DFT results

Q: What does SevenNet-0 (machine-learned potential) give for N substituting for O (3-fold site) in LaAlGeO5 (C2/c) (1 in 20)?
A: The substitutional energy is 5.5 eV.

Task: estimate the PET-OMat-S (machine-learned potential) result for a cobalt dopant on a silicon site in Hf5Si3 (P6_3/mcm) (sublattice concentration 1/12).
Answer: substitutional energy 1.4 eV

Task: estimate the HSE06 hybrid DFT result for a hafnium dopant on a scandium site in NbSc2Si2 (P4/mbm) (sublattice concentration 1/12).
Answer: substitutional energy -0.4 eV

Q: What does r2SCAN meta-GGA give for a platinum dopant on a palladium site (site 2 of 4) in Pd9TeY2 (P4/mmm) (sublattice concentration 1/36)?
A: The substitutional energy is -0.3 eV.

Task: estimate the MS-B86bl result for a selenium dopant on a sulfur site in ordered YTe0.5S0.5 (P6_3/mmc) (sublattice concentration 1/8) (remark: doubtful: it includes the strain energy of another functional's geometry).
Answer: substitutional energy 0.5 eV

Q: What does HSE06 hybrid DFT give for a tin dopant on an aluminum site in Al2MnSi (P6_3/mmc) (sublattice concentration 1/16)?
A: The substitutional energy is 1.2 eV.

Q: What does r2SCAN+D3(BJ) give for a mercury dopant on a zinc site (next to 3 S and 1 Te) in ordered ZnS0.25Se0.25Te0.5 (R3m) (sublattice concentration 1/16)?
A: The substitutional energy is 0.9 eV.

Task: estimate the GGA-PBEsol result for a zirconium dopant on a mercury site in zinc-blende mercury(II) selenide (sublattice concentration 1/16) (remark: doubtful: it includes the strain energy of another functional's geometry).
Answer: substitutional energy -0.9 eV